Calculated properties

We ran SevenNet-0 (machine-learned potential) on orthorhombic MoNbCSi [Pmm2] and found that its energy difference ΔE with respect to the P3m1 arrangement having 14% dissimilar-atom pairs is -52.69 meV/atom.